O_i point defect near the interface of a-Al2O3 on a-SiO2 (2.6 Å into the amorphous Al2O3 from interface 1, bonded to 1 Al + 1 Si at charge +1, bonded to 1 Al + 1 Si at charge -2) was studied in HSE06 (remark: one site in one model; the defect moves or rebonds away from this site; its depth differs with its charge; this method missed its lab check), where its isotropic O-17 hyperfine coupling of the atom with the most spin (charge state -1) equals -80.4 MHz.
Within HSE06, O_i point defect near the interface of a-Al2O3 on a-InGaZn4O7 (6.4 Å into the amorphous InGaZn4O7 from interface 2, bonded to 3 In at charge 0, bonded to 3 In at charge -2) (remark: one site in one model; its depth differs with its charge; this method missed its lab check) is found to have an isotropic O-17 hyperfine coupling of the atom with the most spin (charge state -1) of -53.7 MHz.
Within HSE06, C interstitial near the polar-face interfaces of SiO2 on 4H-SiC, model 3 (4.8 Å into the amorphous SiO2 from interface 1, the Si face, (0001), of 4H-SiC against SiO2, bonded to 1 O + 1 Si at charge +2, bonded to 1 O + 2 Si at charge -2) (remark: one site in one model; its depth differs with its charge; this method missed its lab check) is found to have an isotropic O-17 hyperfine coupling of the atom with the most spin (charge state +1) of -30.2 MHz.
Mg on Al's site near the interface of amorphous Al2O3 on amorphous InGaZnO4 (0.5 Å into the amorphous Al2O3 from interface 2, at a site bonded to 4 O) was studied in HSE06 (remark: one site in one model; this method missed its lab check), where its isotropic O-17 hyperfine coupling of the atom with the most spin (charge state 0) equals -71.9 MHz.